Calculated properties

Na₉Ta₂Te₁₂V (P3m1); B1WC (remark: doubtful: it includes the strain energy of another functional's geometry); energy of mixing from Na3VTe4 and Na3TaTe4 in the I-43m structure: 0.898 meV/atom
Na₉TaTe₁₂V₂ (P3m1); r²SCAN (remark: doubtful: the cell and its end members may not have kept one structure); energy of mixing from Na3VTe4 and Na3TaTe4 in the I-43m structure: 0.883 meV/atom